Computed values

When amorphous Si90H10 at 2.382 g/cm³ is calculated with r2SCAN+rVV10 (remark: a learned potential made the glass), the isochoric specific heat capacity from harmonic phonons at 100 K is 0.302 J g⁻¹ K⁻¹, the isochoric specific heat capacity from harmonic phonons at 150 K is 0.468 J g⁻¹ K⁻¹, the isochoric specific heat capacity from harmonic phonons at 200 K is 0.595 J g⁻¹ K⁻¹, the isochoric specific heat capacity from harmonic phonons at 250 K is 0.686 J g⁻¹ K⁻¹, the isochoric specific heat capacity from harmonic phonons at 300 K is 0.749 J g⁻¹ K⁻¹ and the isochoric specific heat capacity from harmonic phonons at 400 K is 0.826 J g⁻¹ K⁻¹. We ran r2SCAN+rVV10 on Hf18.4Ta9.5Si3.8O68.3 glass (remark: a learned potential made the glass) and found that its isochoric specific heat capacity from harmonic phonons at 100 K is 0.124 J g⁻¹ K⁻¹, its isochoric specific heat capacity from harmonic phonons at 150 K is 0.183 J g⁻¹ K⁻¹, its isochoric specific heat capacity from harmonic phonons at 200 K is 0.229 J g⁻¹ K⁻¹, its isochoric specific heat capacity from harmonic phonons at 250 K is 0.265 J g⁻¹ K⁻¹, its isochoric specific heat capacity from harmonic phonons at 300 K is 0.292 J g⁻¹ K⁻¹ and its isochoric specific heat capacity from harmonic phonons at 400 K is 0.329 J g⁻¹ K⁻¹. When In15.4Sn13.7W5.1O65.8 glass is calculated with r2SCAN+rVV10 (remark: a learned potential made the glass), the isochoric specific heat capacity from harmonic phonons at 500 K is 0.413 J g⁻¹ K⁻¹ and the isochoric specific heat capacity from harmonic phonons at 600 K is 0.427 J g⁻¹ K⁻¹. We ran r2SCAN+rVV10 on Sn21.1Mg7.5Si7.2O64.2 glass (remark: a learned potential made the glass) and found that its isochoric specific heat capacity from harmonic phonons at 500 K is 0.551 J g⁻¹ K⁻¹ and its isochoric specific heat capacity from harmonic phonons at 600 K is 0.573 J g⁻¹ K⁻¹.